{"formula": "wurtzite MgTe", "sg": "P63mc", "case": "+1% biaxial strain in the (0001) plane", "observed": "unstrained MgTe (β, wurtzite, P63mc): static permittivity = 6.1", "xc": "PBE", "static dielectric constant κ": 8}
{"formula": "In2SeS", "sg": "R3m", "xc": "PBE+D3(BJ)", "remark": "without LO-TO splitting", "highest Γ-point phonon frequency [cm⁻¹]": 261}